{"compound": "Sc₃InN₄", "space_group": "P4/mmm", "method": "PBE0", "theoretical minimum direct band gap [eV]": 2.042}
{"compound": "CdZnTe₂", "space_group": "P6₃mc", "method": "HSE06@PBE", "theoretical minimum direct band gap [eV]": 1.380}